{"formula": "MgMnTi2O6", "sg": "R3", "xc": "spin-polarised G0W0 from HSE06 (with r2SCAN+U's spin-orbit coupling added)", "conduction-band-edge exchange splitting ΔE_ex (G₀W₀/HSE06 + SOC) [eV]": 0.00, "E_g (HSE06+G0W0+SOC) [eV]": 4.25, "HSE06+G0W0+SOC energy of the lowest empty d level relative to the conduction band minimum [eV]": 0.00}
{"formula": "Mn₅O₈", "sg": "C2/m, No. 12", "xc": "spin-polarised G0W0 from HSE06 (with PBEsol+U's spin-orbit coupling added)", "conduction-band-edge exchange splitting ΔE_ex (G₀W₀/HSE06 + SOC) [eV]": 0.00, "E_g (HSE06+G0W0+SOC) [eV]": 2.83, "HSE06+G0W0+SOC energy of the lowest empty d level relative to the conduction band minimum [eV]": 0.00}
{"formula": "SrV₄O₈", "sg": "C2/m, No. 12", "xc": "spin-polarised G0W0 from HSE06 (with r2SCAN+U's spin-orbit coupling added)", "conduction-band-edge exchange splitting ΔE_ex (G₀W₀/HSE06 + SOC) [eV]": 0.38, "E_g (HSE06+G0W0+SOC) [eV]": 2.27, "HSE06+G0W0+SOC energy of the lowest empty d level relative to the conduction band minimum [eV]": 0.00}
{"formula": "Y₃VO₆", "sg": "R3̄, No. 148", "xc": "spin-polarised G0W0 from HSE06 (with r2SCAN+U's spin-orbit coupling added)", "conduction-band-edge exchange splitting ΔE_ex (G₀W₀/HSE06 + SOC) [eV]": 0.92, "E_g (HSE06+G0W0+SOC) [eV]": 3.75, "HSE06+G0W0+SOC energy of the lowest empty d level relative to the conduction band minimum [eV]": 0.00}
{"formula": "Ba2NiWO6", "sg": "Fm-3m", "xc": "spin-polarised G0W0 from HSE06 (with r2SCAN+U's spin-orbit coupling added)", "conduction-band-edge exchange splitting ΔE_ex (G₀W₀/HSE06 + SOC) [eV]": 0.00, "E_g (HSE06+G0W0+SOC) [eV]": 4.94, "HSE06+G0W0+SOC energy of the lowest empty d level relative to the conduction band minimum [eV]": 0.00}
{"formula": "Mg3VO4", "sg": "P2/c", "xc": "spin-polarised G0W0 from HSE06 (with PBEsol+U's spin-orbit coupling added)", "conduction-band-edge exchange splitting ΔE_ex (G₀W₀/HSE06 + SOC) [eV]": 0.00, "E_g (HSE06+G0W0+SOC) [eV]": 4.26, "HSE06+G0W0+SOC energy of the lowest empty d level relative to the conduction band minimum [eV]": 1.72}
{"formula": "SrCo₄O₈", "sg": "C2/m, No. 12", "xc": "spin-polarised G0W0 from HSE06 (with r2SCAN+U's spin-orbit coupling added)", "conduction-band-edge exchange splitting ΔE_ex (G₀W₀/HSE06 + SOC) [eV]": 0.00, "E_g (HSE06+G0W0+SOC) [eV]": 2.06, "HSE06+G0W0+SOC energy of the lowest empty d level relative to the conduction band minimum [eV]": 0.00}